DFT results

Q: What does DFT (r2SCAN) give for PPd4Si in No. 62?
A: The imaginary part of the interband dielectric function at 3 eV is 13 and the imaginary part of the interband dielectric function at 5 eV is 7.5.

Task: estimate the DFT (r2SCAN) result for CuIrRh6 in No. 123.
Answer: imaginary part of the interband dielectric function at 0.5 eV 213, imaginary part of the interband dielectric function at 0.75 eV 146, imaginary part of the interband dielectric function at 1 eV 126, imaginary part of the interband dielectric function at 1.25 eV 77, imaginary part of the interband dielectric function at 1.5 eV 50 and imaginary part of the interband dielectric function at 2 eV 31

Q: What does DFT (r2SCAN) give for CoMoTiV in No. 216?
A: The imaginary part of the interband dielectric function at 3 eV is 26 and the imaginary part of the interband dielectric function at 5 eV is 13.

Q: What does DFT (r2SCAN) give for MnRhRuSb in No. 216?
A: The imaginary part of the interband dielectric function at 3 eV is 14 and the imaginary part of the interband dielectric function at 5 eV is 11.

Task: estimate the DFT (r2SCAN) result for Ga5PtRh4 in No. 123.
Answer: imaginary part of the interband dielectric function at 3 eV 13 and imaginary part of the interband dielectric function at 5 eV 5.9

Q: What does r2SCAN+rVV10 give for La6IrSe3S2 in C2/m?
A: The imaginary part of the interband dielectric function at 3 eV is 6.9 and the imaginary part of the interband dielectric function at 5 eV is 7.0.

Q: What does DFT (r2SCAN) give for B6CHf7N2 in No. 65?
A: The imaginary part of the interband dielectric function at 0.5 eV is 64, the imaginary part of the interband dielectric function at 0.75 eV is 37, the imaginary part of the interband dielectric function at 1 eV is 30, the imaginary part of the interband dielectric function at 1.25 eV is 23, the imaginary part of the interband dielectric function at 1.5 eV is 18 and the imaginary part of the interband dielectric function at 2 eV is 18.

Q: What does DFT (r2SCAN) give for La8NiAu2 in C2/m?
A: The imaginary part of the interband dielectric function at 3 eV is 10 and the imaginary part of the interband dielectric function at 5 eV is 5.2.

Q: What does DFT (r2SCAN) give for AgCu2Y2 in No. 65?
A: The imaginary part of the interband dielectric function at 3 eV is 8.5 and the imaginary part of the interband dielectric function at 5 eV is 6.2.

Task: estimate the DFT (r2SCAN) result for Ni2YZr in No. 38.
Answer: imaginary part of the interband dielectric function at 0.5 eV 68, imaginary part of the interband dielectric function at 0.75 eV 45, imaginary part of the interband dielectric function at 1 eV 29, imaginary part of the interband dielectric function at 1.25 eV 26, imaginary part of the interband dielectric function at 1.5 eV 27 and imaginary part of the interband dielectric function at 2 eV 20

Q: What does DFT (r2SCAN) give for AuGa3Sc4 in No. 123?
A: The imaginary part of the interband dielectric function at 0.5 eV is 35, the imaginary part of the interband dielectric function at 0.75 eV is 47, the imaginary part of the interband dielectric function at 1 eV is 38, the imaginary part of the interband dielectric function at 1.25 eV is 40, the imaginary part of the interband dielectric function at 1.5 eV is 31 and the imaginary part of the interband dielectric function at 2 eV is 21.

Q: What does DFT (r2SCAN) give for SrAu3Al2 in Cmcm?
A: The imaginary part of the interband dielectric function at 3 eV is 10 and the imaginary part of the interband dielectric function at 5 eV is 5.1.